RPBE//rev-vdW-DF2 run on H loss from surface-bound AlH2(acac) on Co(0001), yielding AlH(acac)* and H*, acac: acetylacetonate (remark: this method puts whole depositions too far uphill) finished: ΔE_rxn (species adsorbed separately) = -1.82 eV
r2SCAN+rVV10//rev-vdW-DF2 run on AlHI2* → AlI2* + H* on the Al-terminated NiAl(100) surface (remark: this method puts whole depositions too far uphill; an adsorbate has partly split) finished: ΔE_rxn (species adsorbed separately) = -0.02 eV
RPBE//r2SCAN+rVV10 run on H/AlN(0001), with the reaction site excluded from the H coverage, reaction Ga(C2H5)3(g) + NH2* → NH(Ga(C2H5)2)* + C2H6(g) (exchange with a surface group; the two bonds swap partners) at a surface Al atom, H adatoms at 0.75 per surface atom, one of them on an adjacent Al, 1.00 nm² cell (remark: not checked against measurements; the surface rearranged as it relaxed) finished: net reaction energy including product desorption, from separated reactants to separated products = -0.26 eV, reaction energy excluding product desorption (separated reactants to adsorbed products) = -0.07 eV, desorption energy of the gas-phase product = -0.19 eV
optB88-vdW//rev-vdW-DF2 run on MoOF4* → MoOF3* + F* on Mo(321) (remark: this method puts whole depositions too far uphill) finished: ΔE_rxn (species adsorbed separately) = -1.51 eV
optB88-vdW//rev-vdW-DF2 run on reaction ZrF4* → ZrF3* + F* on Si-terminated ZrSi2(021) (axes c < a < b) (remark: this method puts whole depositions too far uphill) finished: ΔE_rxn (species adsorbed separately) = -0.13 eV
rev-vdW-DF2 on r2SCAN+rVV10 geometries run on a-InGaZnO4, reaction Ga-O + HCl → Ga-Cl + H-O of one molecule with one Ga-O bond, one representative site: d(Ga–O) = 1.84 Å, attacked Ga neighbors 4 O, leaving O neighbors 2 Ga + 1 Zn, ∠Ga–O–X = 115°, 122° from this bond (remark: the same calculation in r2SCAN+rVV10 missed its lab check on reaction energies; a learned potential made the glass; other bonds change too; the search is unsure in glasses with a metal; the molecule falls apart with no barrier; the attacked bond doesn't fully break; includes a lasting rearrangement of the glass) finished: reaction energy relative to the gas-phase molecule and the pristine glass (negative = exothermic) = 1.43 eV
RPBE//rev-vdW-DF2 run on the reaction H2O2* → OOH* + H* on Ir(111) precovered with 7.8 CO per nm², 1.03 nm² cell (remark: not checked against measurements; the layer rearranges into a higher form than its reference, and a lower one may exist; an adsorbed state may be short-lived) finished: ΔE_rxn (species adsorbed separately) = 0.32 eV
HSE06-D3(BJ)//r2SCAN+rVV10 run on (101) surface of α-cristobalite SiO2 with 4.9 Q³ silanols per nm², reaction O-Zr(C5H5)(NMe2)2* + H2 → O-ZrH(C5H5)(NMe2)* + HNMe2 (co-reactant's ligand exchange; following O-H* + ZrCp(NMe2)3 → O-Zr(C5H5)(NMe2)2* + HNMe2; the grafted Zr is bonded to one O of the surface), 1.63 nm² supercell (remark: not checked against measurements; other bonds change too) finished: reaction energy after byproduct desorption, relative to the separated reactants = -0.43 eV, energy change on going from infinitely separated reactants to surface-bound products, before any desorb = -0.13 eV
HSE06-D3(BJ)//r2SCAN+rVV10 run on Ge(001)-(2×1) with all other surface sites capped by Cl, reaction I* + H* → HI(g) (recombinative desorption) at the two atoms of one dimer (Ge-I and Sn-H), 2.56 nm² surface cell (remark: not checked against measurements) finished: ΔE to the non-interacting products (reaction energy) = 1.91 eV, reaction energy to the adsorbed products, before desorption = 1.00 eV, desorption energy of the gas-phase product = 0.91 eV
rev-vdW-DF2 run on reaction Rh(acac)(CO)2* → Rh(CH3C(O)CHC(CH2)O)(CO)2* + H* on Rh(100), acac: acetylacetonate (remark: this method puts whole depositions too far uphill) finished: ΔE_rxn (species adsorbed separately) = -0.14 eV
optB88-vdW//rev-vdW-DF2 run on the reaction Al(N(CH3)2)Cl* → AlCl* + N(CH3)2* on Al-terminated Ni2Al3(10-11) (remark: this method puts whole depositions too far uphill) finished: ΔE_rxn (species adsorbed separately) = -0.17 eV
optB88-vdW//rev-vdW-DF2 run on CH2CHCHC(ads) → CHCHCHC(ads) + H(ads) on NiSi(010) (Ni/Si termination, b < a < c) (remark: not checked against measurements; the surface itself rearranges) finished: ΔE_rxn (species adsorbed separately) = -0.07 eV
RPBE//rev-vdW-DF2 run on splitting of adsorbed SiBrN(CH3)2 into adsorbed SiN(CH3)2 and one bromine adatom on the silicon-terminated (210) face of HfSi (axis lengths b < c < a) (remark: not checked against measurements) finished: ΔE_rxn (species adsorbed separately) = -0.38 eV
r2SCAN+rVV10//rev-vdW-DF2 run on dissociation of adsorbed Cu(CH3C(CH2)CH3) into adsorbed Cu and adsorbed CH3C(CH2)CH3 on Al/Cu-terminated θ-CuAl2(101) (remark: this method puts whole depositions too far uphill) finished: ΔE_rxn (species adsorbed separately) = 0.20 eV
HSE06-D3(BJ)//r2SCAN+rVV10 run on hydroxylated wurtzite ZnO(0001), with 5.6 bridging OH per nm², reaction O-H* + Hf(NMe2)4 → O-Hf(NMe2)3* + HNMe2 (first ligand exchange), 1.08 nm² cell (remark: not checked against measurements; the polar slab has an unscreened field) finished: energy change from the separated reactants to the separated products, at the energetically preferred site found = -3.21 eV
RPBE//rev-vdW-DF2 run on reaction HCl* → Cl* + H* on Al-terminated D023-ZrAl3(110) (remark: not checked against measurements) finished: ΔE_rxn (species adsorbed separately) = -1.66 eV
RPBE//r2SCAN+rVV10 run on unpassivated Ta(110) surface, reaction AlMe2* → AlMe* + Me* (further dissociation; following AlMe3 → AlMe2* + Me*; the grafted Al is bonded to four Ta of the surface), 1.23 nm² surface cell (remark: not checked against measurements; the initial surface has a lower form) finished: energy of reaction = -0.12 eV, best-site reaction energy to the product, among the sites sampled = -0.50 eV
r2SCAN+rVV10 run on otherwise H-terminated Si(110), reaction SnH3* + H* → SnH2* + H2(g) (elimination from an adsorbed fragment; the group's H leaves with the other site's H) at two bonded surface atoms (Si-SnH3 and Si-H), 1.25 nm² supercell (remark: not checked against measurements; the path's product lies well above the lowest) finished: E(separated products) − E(initial state) = 1.98 eV, reaction energy to the adsorbed products, before desorption = 1.87 eV, E_des of the gas-phase product = 0.11 eV
rev-vdW-DF2 on r2SCAN+rVV10 geometries run on a-LaAlO3, reaction Al-O + H2O → Al-OH + H-O of one molecule with one Al-O bond, one representative bond, r = 1.73 Å, attacked atom Al (neighbors O ×4), leaving atom O (neighbors Al ×2, La ×2, angles to the bond 84°/118°/131°) (remark: the same calculation in r2SCAN+rVV10 missed its lab check on reaction energies; a learned potential made the glass; other bonds change too; the search is unsure in glasses with a metal; the attacked bond doesn't fully break) finished: reaction energy relative to the gas-phase molecule and the pristine glass (negative = exothermic) = 1.00 eV
optB88-vdW//rev-vdW-DF2 run on the reaction cyclo[CH(O)CH2CH2CHCHCH2CH2CH]* → cyclo[C(O)CH2CH2CHCHCH2CH2CH]* + H* on Pt(111) (remark: not checked against measurements) finished: ΔE_rxn (species adsorbed separately) = -0.83 eV
optB88-vdW//rev-vdW-DF2 run on reaction Mo(CH3NCH2)(N(CH3)2)3* → Mo(N(CH3)2)3* + CH3NCH2* on Mo/Si-terminated tetragonal MoSi2(110) (remark: this method puts whole depositions too far uphill) finished: ΔE_rxn (species adsorbed separately) = -0.86 eV
r2SCAN+rVV10//rev-vdW-DF2 run on SiH3Cl* → SiH3* + Cl* over RuSi(110) in the CsCl structure type, Ru/Si-terminated, carrying 3.1 PF3/nm², surface cell area 0.97 nm² (remark: not checked against measurements; it may split as it lands) finished: ΔE_rxn (species adsorbed separately) = 0.12 eV
rev-vdW-DF2 run on the reaction HfHCp(NH)Cl* → HfHCp(NH)* + Cl* on Hf/N-terminated HfN(100) (remark: this method puts whole depositions too far uphill) finished: ΔE_rxn (species adsorbed separately) = -0.01 eV
HSE06-D3(BJ)//r2SCAN+rVV10 run on a-Si2N2O with coverages of 1.7 nm⁻² for NH2, 3.4 nm⁻² for OH and 3.4 nm⁻² for NH, etch step (*NH)2(*O)Si(OH) + H2O(g) + H2O(g) → (*NH)(*O)Si(OH)2 + *NH2 + H2O(g) (H2O breaking the Si-N back bond, with a second H2O as the proton's relay), Si site with initial bond lengths Si-O 1.62, 1.66 Å and Si-N 1.70, 1.73 Å, breaking the 1.73 Å bond, 1.18 nm² cell (remark: not checked against measurements; its edge-sharing tetrahedra may be unusually reactive; one patch of a glass that a learned potential made; one site of one small amorphous model; the surface is metastable, as it has a lower form) finished: reaction energy ΔEr (free reactants → free products) = -0.80 eV, final-state energy relative to the separated reactants (products still adsorbed) = -1.42 eV, desorption energy E_des of the volatile product = 0.63 eV
r2SCAN+rVV10 run on a-La2O3, reaction La-O + H2 → La-H + H-O of one molecule with one La-O bond, for one 2.44 Å bond chosen for a low-energy transition state, attacked La bonded to 6 O, leaving O bonded to 4 La at 90°, 119° and 137° to that bond (remark: this method missed its lab check on reaction energies; a learned potential made the glass; other bonds change too; the search is unsure in glasses with a metal; the attacked bond doesn't fully break) finished: reaction energy relative to the gas-phase molecule and the pristine glass (negative = exothermic) = -0.22 eV
RPBE//rev-vdW-DF2 run on reaction HBr* → Br* + H* on Al-terminated γ-TiAl(110) precovered with 7.3 Br per nm², surface cell area 1.37 nm² (remark: not checked against measurements; the surface itself rearranges; an adsorbed state may be short-lived; the layer has a lower arrangement that the search missed; may include a further rebuilding of the surface) finished: ΔE_rxn (species adsorbed separately) = -1.76 eV
PBE0-D3(BJ) on r2SCAN+rVV10 geometries run on a-SnO2, reaction Sn-O + HBr → Sn-Br + H-O of one molecule with one Sn-O bond, single 2.23 Å bond picked for low TS energy, attacked Sn 6-fold coordinated by O, leaving O 3-fold coordinated by Sn with its other bonds at 99° and 147° to this one (remark: the same calculation in r2SCAN+rVV10 missed its lab check on reaction energies; a learned potential made the glass; other bonds change too; the search is unsure in glasses with a metal; the molecule splits at another bond first; the energy may include a settling of the glass) finished: reaction energy relative to the gas-phase molecule and the pristine glass (negative = exothermic) = 0.39 eV
r2SCAN+rVV10//rev-vdW-DF2 run on the reaction HCOOH* → CHOH* + O* on Ru(0001) precovered with 1.9 (MeCp) per nm², 1.59 nm² cell (remark: not checked against measurements; an adsorbed state may be short-lived) finished: ΔE_rxn (species adsorbed separately) = -0.68 eV
HSE06-D3(BJ)//r2SCAN+rVV10 run on Ge(100)-(2×1), with one H on each dimer atom, etch step (*Ge)2GeBr2 → the surface without it + GeBr2(g) (GeBr2 leaving; once the site has reacted with 1 HBr), 1.28 nm² cell (remark: r2SCAN+rVV10 missed its lab check on desorption) finished: net energy change of the reaction ending in isolated products = 2.91 eV
RPBE//rev-vdW-DF2 run on reaction Si2H6* → SiH3SiH2* + H* on Si-terminated PtSi(011) (axes b < a < c) precovered with 3.8 CH2CHCH2 per nm², surface cell area 1.58 nm² (remark: not checked against measurements) finished: ΔE_rxn (species adsorbed separately) = -0.70 eV
RPBE//rev-vdW-DF2 run on reaction SiF4* → SiF3* + F* on Si-terminated IrSi(011) (axes b < a < c) precovered with 15.3 Si per nm², surface cell area 1.57 nm² (remark: not checked against measurements; the surface itself rearranges; the layer is metastable) finished: ΔE_rxn (species adsorbed separately) = -1.17 eV
RPBE//rev-vdW-DF2 run on SiCl2OCH(CH3)2* fragmentation step giving CH3CH(CH3)O* + SiCl2* on a Ti5Si3(0001) slab with an Si/Ti mixed termination (remark: not checked against measurements; the program warned about an electronic state) finished: ΔE_rxn (species adsorbed separately) = -0.81 eV